Within r2SCAN, Y4N2S3 (#12) is found to have a density of 4.17 g/cm³, an energy above competing phases of -22 meV/atom and a cohesive energy of 6.12 eV/atom.
Y3As2S (#71) was studied in r2SCAN+rVV10, where its density equals 5.33 g/cm³, its energy above competing phases equals -5 meV/atom, its cohesive energy equals 5.74 eV/atom and its states at Fermi level equals 0.24 per eV per atom.
ReHfSi (#189) was studied in r2SCAN, where its density equals 13.89 g/cm³, its energy above competing phases equals -226 meV/atom, its cohesive energy equals 7.03 eV/atom and its states at Fermi level equals 0.22 per eV per atom.
Within r2SCAN+rVV10, PbNd2Si2Se8 (Cc) is found to have a density of 5.65 g/cm³ and an energy above competing phases of -19 meV/atom. Measurements on PbNd2Si2Se8 (trigonal, R-3c) find a density of 5.69 g/cm³ (X-ray density).
In3ScN4 (#8) was studied in r2SCAN, where its density equals 6.05 g/cm³, its energy above competing phases equals 80 meV/atom and its cohesive energy equals 4.33 eV/atom.
Within MS2, Ta3YO9 (#11) is found to have a density of 8.52 g/cm³.
Within r2SCAN, ZnHf2C (#194) is found to have a density of 11.07 g/cm³, an energy above competing phases of 99 meV/atom, a cohesive energy of 6.06 eV/atom and a states at Fermi level of 0.43 per eV per atom.
Fe4Ta4Si7 (#139) was studied in r2SCAN, where its density equals 9.69 g/cm³, its energy above competing phases equals -8 meV/atom, its cohesive energy equals 6.02 eV/atom and its states at Fermi level equals 0.45 per eV per atom.
Sc5Si3 (#193) was studied in r2SCAN, where its density equals 3.27 g/cm³, its energy above competing phases equals -89 meV/atom, its cohesive energy equals 5.07 eV/atom and its states at Fermi level equals 0.60 per eV per atom. In experiments on Sc5Si3 (P63/mcm), the density is 3.3 g/cm³ (Mn5Si3 type).
Within r2SCAN, Co8Hf3Sc (#160) is found to have a density of 10.70 g/cm³, an energy above competing phases of 18 meV/atom, a cohesive energy of 5.35 eV/atom and a states at Fermi level of 0.62 per eV per atom.
Sr5Si7 (#63) (without spin polarization) was studied in r2SCAN+rVV10, where its density equals 3.53 g/cm³, its cohesive energy equals 4.11 eV/atom and its states at Fermi level equals 0.484 per eV per atom.
Within r2SCAN+rVV10, SnSb3 (#229) is found to have a density of 7.00 g/cm³, an energy above competing phases of 20 meV/atom, a cohesive energy of 2.95 eV/atom and a states at Fermi level of 0.38 per eV per atom.
Within r2SCAN, Bi3AsSe3 (#11) is found to have a density of 7.20 g/cm³, an energy above competing phases of 50 meV/atom and a cohesive energy of 2.74 eV/atom.
Within r2SCAN, CdMg4Se5 (#160) is found to have a density of 3.75 g/cm³, an energy above competing phases of 7 meV/atom and a cohesive energy of 3.38 eV/atom.
Within r2SCAN, Ga7AlSb8 (F-43m) is found to have a density of 5.34 g/cm³, an energy above competing phases of 1 meV/atom and a cohesive energy of 2.98 eV/atom.
Within rev-vdW-DF2, W2N (#141) is found to have a density of 17.48 g/cm³, an energy above competing phases of 163 meV/atom and a states at Fermi level of 0.56 per eV per atom. As measured, W2N (cubic, Fm-3m) has a density of 17.7 g/cm³.